We ran r2SCAN on tetragonal La2YNi2B2N3 in I4/mmm and found that its B–N nearest-neighbor distance is 1.45 Å, its Ni–B nearest-neighbor distance is 2.16 Å, its Y–N nearest-neighbor distance is 2.40 Å and its La–N nearest-neighbor distance is 2.52 Å.
When rhombohedral BiCm3Sn4O14 in R-3m is calculated with r2SCAN, the Sn–O nearest-neighbor distance is 2.06 Å, the d_NN(Cm–O) is 2.29 Å and the Bi–O nearest-neighbor distance is 2.30 Å.
When Co7Rh in P-6m2 is calculated with r2SCAN, the shortest Co–Co bond length is 2.45 Å and the Co–Rh nearest-neighbor distance is 2.52 Å.
We ran r²SCAN+rVV10 on triclinic C9H14GdN3O10 in P-1 and found that its H–O nearest-neighbor distance is 0.97 Å, its H–C nearest-neighbor distance is 1.09 Å, its C–O nearest-neighbor distance is 1.23 Å, its N–C nearest-neighbor distance is 1.33 Å and its Gd–O nearest-neighbor distance is 2.37 Å.